formula & case & method & remark & result \\
\hline
initially bare α-quartz SiO2(0001), closed by siloxane bridges, then modified (added HF: 0.7 per nm²) & recoil ejection of F from the surface, 1.44 nm² slab at 0 K, outermost F with 1 bond to substrate Si, launched at 8.162 eV along the outward normal, single run & r²SCAN molecular dynamics & - & out-of-plane kinetic energy of the fluorine atom at 6.22 fs 6.01 eV; out-of-plane kinetic energy of the fluorine atom at 13.91 fs 3.54 eV; out-of-plane kinetic energy of the fluorine atom at 22.9 fs 2.03 eV; out-of-plane kinetic energy of the fluorine atom at 34.9 fs 1.25 eV; out-of-plane kinetic energy of the fluorine atom at 51.4 fs 0.83 eV \\
amorphous HfO2 with 6.7 OH per nm², then modified (OH replaced by F: 0.8 per nm²) & recoil ejection of F from the surface, 1.19 nm² slab at 0 K, outermost F with 1 bond to substrate Hf, launched at 8.367 eV along the outward normal, single run & r²SCAN molecular dynamics & the fragment may still share charge with the slab where its flight was stopped; a learned potential made the glass & out-of-plane kinetic energy of the fluorine atom at 5.97 fs 7.34 eV; out-of-plane kinetic energy of the fluorine atom at 12.51 fs 5.91 eV; out-of-plane kinetic energy of the fluorine atom at 18.52 fs 4.94 eV; out-of-plane kinetic energy of the fluorine atom at 26.44 fs 4.04 eV; out-of-plane kinetic energy of the fluorine atom at 35.11 fs 3.40 eV; out-of-plane kinetic energy of the fluorine atom at 42.61 fs 3.02 eV \\
F/Si(100) at a coverage of 5.1 nm⁻² (substrate initially bare with p(2×2) buckled dimers) & recoil ejection of F from the surface, 1.18 nm² slab at 0 K, outermost F with 1 bond to substrate Si, launched at 6.887 eV along the outward normal, single run & r²SCAN molecular dynamics & - & out-of-plane kinetic energy of the fluorine atom at 6.74 fs 5.22 eV; out-of-plane kinetic energy of the fluorine atom at 14.88 fs 3.26 eV; out-of-plane kinetic energy of the fluorine atom at 25.3 fs 1.89 eV; out-of-plane kinetic energy of the fluorine atom at 36.26 fs 1.25 eV; out-of-plane kinetic energy of the fluorine atom at 52.2 fs 0.87 eV \\
initially clean W(110) with 4.7 F atoms added per nm² & recoil ejection of F from the surface, one trajectory with 5.708 eV imparted along the outward normal to the topmost atom, F, held to the surface by 2 F-W bonds, 0.85 nm² surface cell at 0 K & r²SCAN molecular dynamics & may be off, as the trajectory didn't conserve energy well & out-of-plane kinetic energy of the fluorine atom at 7.31 fs 4.64 eV; out-of-plane kinetic energy of the fluorine atom at 15.82 fs 3.13 eV; out-of-plane kinetic energy of the fluorine atom at 24.42 fs 2.16 eV; out-of-plane kinetic energy of the fluorine atom at 37.1 fs 1.38 eV; out-of-plane kinetic energy of the fluorine atom at 52.54 fs 0.99 eV; out-of-plane kinetic energy of the fluorine atom at 67.38 fs 0.79 eV \\